Pt4Ni2Ge3 (space group Amm2), uniaxially strained by +0.5% along [001] / PBEsol / cell volume per atom: 14.3 Å³ per atom